Simulation summary

Al1 Ga4 In1 Se6, atomically thin sheet by PBE+D3 (remark: doubtful) -> E_vac − E_VBM 5.79 eV
Al1 N5 Sc3 Y1 [No. 8] by GGA-PBEsol (remark: doubtful: the gap is so narrow that the bands may be inverted) -> harmonic mean of the directional hole effective masses 0.398 m0
Al4 As3 Sb1 [No. 8] by HSE06@PBE -> theoretical direct band gap 1.639 eV
Al2PAs [Pmn21], (110) surface, 10.2 Å film by GGA-PBE -> theoretical direct band gap 1.853 eV
Sc3InN4 [R-3m] by MACE-MPA-0 (machine-learned potential) -> average volume per atom 11.9 Å3/atom
Ge1 O4 Si1 [No. 65], (010)-oriented surface, 12.4 Å film by LAK (remark: doubtful: it includes the strain energy of another functional's geometry) -> γ_surf 1.24 J m⁻²
cristobalite-like GeSe2 [No. 122], (110)-oriented surface, 10.2 Å film by GGA-PBEsol -> E_vac − E_VBM 6.07 eV
TiWSi4 [Amm2], (010) surface, 10.0 Å film by GGA-PBEsol -> work function 4.64 eV
In1 Mn1 O3 [No. 194], neutral Mn-site vacancy (V(Mn)), 30-atom cell, from the pure elements by GGA-PBEsol (remark: not the ground state) -> formation energy 2.98 eV
rock salt TaC, (001)-oriented surface, 13.3 Å film by r²SCAN (remark: doubtful: it includes the strain energy of another functional's geometry) -> γ_surf 1.51 J m⁻² [measured: TaC (phase not stated): mean surface energy = 1.29 J/m² (1373 K)]
C1 Ge3 [No. 156] by GGA-PBE (remark: doubtful: it includes the strain energy of another functional's geometry) -> formation energy 0.57 eV atom⁻¹
Ga1 In1 P2 [No. 166] by GGA-PBE -> density of states N(E) averaged over approximately EF ± 0.2 eV 0.562 states/eV per atom, average electron speed at the Fermi level 6.653 10⁵ m/s